First-principles data

Sn3Se3S (P21/m), sheet, 2 layers by DFT-HSE06 → CBM depth below vacuum 4.46 eV
ScAgP2Se6, S substituting for Se in a sheet, 1 in 18 by DFT-r2SCAN → CBM depth below vacuum 4.03 eV
(100)-oriented HfSi2C3 surface (Imm2, orthorhombic), 6.4 Å slab by DFT-r2SCAN → CBM depth below vacuum 3.26 eV
(11-20)-oriented CaMg5P4 surface (P-3m1, trigonal), 8.4 Å slab by HSE12s → CBM depth below vacuum 2.84 eV
silicon (Si) (P21/m, monoclinic), (100) surface plane, hydrogen-terminated film, 14.2 Å thick by TASK → CBM depth below vacuum 3.76 eV
gadolinium oxytelluride (Gd2O2Te) (I4/mmm, tetragonal), (101) surface plane, 11.2 Å slab by EV93 → CBM depth below vacuum 1.43 eV
AcAt3, thin (0001)-oriented layer, roughly 12 angstroms thick by DFT-PBEsol → CBM depth below vacuum 3.18 eV
tin dioxide (SnO2) (Pnma, orthorhombic), (001) surface plane, 5.6 Å slab by PBEsol+D3 → CBM depth below vacuum 6.29 eV [measured: SnO2 (P42/mnm): electron affinity = 5 eV]
YSiTe3 (P-31m), sheet, 2 layers by HSE06+D3 → CBM depth below vacuum 4.56 eV
lead iron tantalate (Pb2FeTaO6) (I4/m, tetragonal), (100) surface plane, 8.4 Å slab by DFT-HSE06 (remark: not the ground state) → CBM depth below vacuum 3.93 eV
(010)-oriented Cu2CdIn2Se5 surface (Cm, monoclinic), 8.3 Å slab by N12 → CBM depth below vacuum 4.10 eV
(100)-oriented K3NiO2 surface (P42/mnm, tetragonal), 12.0 Å slab by DFT-HSE06 (remark: doubtful) → CBM depth below vacuum 1.34 eV
(010)-oriented MgVO3 surface (Cmcm, orthorhombic), 20.3 Å slab by DFT-r2SCAN → CBM depth below vacuum 3.76 eV
(10-10)-oriented Cs5CuSb2 surface (R-3m, rhombohedral), 9.2 Å slab by DFT-r2SCAN (remark: doubtful: the result may have an error that comes from the set-up or the analysis) → CBM depth below vacuum 1.51 eV
manganese gallate (MnGa2O4) (C2/m, monoclinic), (110) surface plane, 8.6 Å slab by N12 (remark: not the ground state) → CBM depth below vacuum 3.74 eV
(010)-oriented K2AuCoO4 surface (Amm2, orthorhombic), 11.1 Å slab by DFT-HSE06 → CBM depth below vacuum 1.85 eV